[r2SCAN+U] Ac2NiNpO8 (P-1): ΔEf = -2.70 eV per atom
[DFT (r2SCAN)] ScZrInGa (P4mm, #99): B0 = 90 GPa
[DFT (r2SCAN)] Ba₆PtAgIn (P312, #149): minimum Ba–Pt interatomic distance = 3.16 Å, minimum Ba–Ag interatomic distance = 3.35 Å, minimum Ba–In interatomic distance = 3.55 Å
[DFT (r2SCAN)] CsZnBe3F9 (P-6c2): ΔEf = -3.28 eV per atom
[DFT (r2SCAN)] Ba₂Ca₃Sn₄ (P2₁/c, #14), 119Sn Mössbauer spectrum: mean isomer shift δ with respect to CaSnO₃ or SnO₂ = 1.99 mm/s
[r2SCAN+U+rVV10] Rb₂Fe₂Cl₇ (C2/m, #12): minimum Fe–Cl interatomic distance = 2.22 Å, minimum Rb–Cl interatomic distance = 3.21 Å
[DFT (r2SCAN)] La₈NiAu₂ (C2/m, #12): interband ε2 at 0.5 eV = 101, interband ε2 at 0.75 eV = 66, interband ε2 at 1 eV = 49, interband ε2 at 1.25 eV = 40, interband ε2 at 1.5 eV = 34, interband ε2 at 2 eV = 22
[r2SCAN+U] Co₂Fe₃Sn(PO₄)₆ (P1, #1): magnitude of the spin contribution to the iron magnetic moment in the presence of SOC = 3.98 μB, total spin moment M_spin with spin–orbit coupling (SOC) = 2.00 μB per formula unit
[DFT (r2SCAN)] Sc₄Zr₂S₉ (P3̄c1, #165): g(EF) = 0.26 per eV per atom
[r2SCAN+rVV10] C₂H₁₀MgN₈O₄ (P2₁/c, #14): Vzz(Mg) = -0.59 ×10²¹ V/m², (Vxx − Vyy)/Vzz at the Mg site = 0.70, Mg quadrupolar coupling magnitude = 2.82 MHz, highest Mg NQR frequency = 0.785 MHz, Vzz(C) = -2.24 ×10²¹ V/m², (Vxx − Vyy)/Vzz at the C site = 0.78
[r2SCAN+rVV10] La₄RuBi₂ (I4/mmm, #139): Bi quadrupolar coupling magnitude = 159 MHz, highest Bi NQR frequency = 26.6 MHz
[DFT (r2SCAN)] Ti₄Ga₂AlGe₅ (I4̄m2, #119): ΔEf = -0.45 eV per atom
[DFT (r2SCAN)] V3Fe4Zn (R-3m): bare conduction-electron plasma energy Ep = 3.20 eV, lowest plasmon energy = 15.77 eV, solar-weighted absorptance of an optically thick sample = 42 %, light transmittance τv of a 10 nm layer = 22 %, width of the photon-energy range with hyperbolic dispersion = 0.00 eV, mean imaginary part of the interband dielectric function from 800 to 2500 nm = 44
[DFT (r2SCAN)] LaMgGaGe₂ (P3m1, #156): reflectance dip wavelength = 540 nm, reflectivity at the dip wavelength = 47 %
[DFT (r2SCAN)] BaAuGa2 (R-3m): interband ε2 at 3 eV = 8.5, interband ε2 at 5 eV = 7.2
[DFT (r2SCAN)] HfTa2Cr8Al (P3m1): Al quadrupolar coupling magnitude = 0.378 MHz, highest Al NQR frequency = 0.113 MHz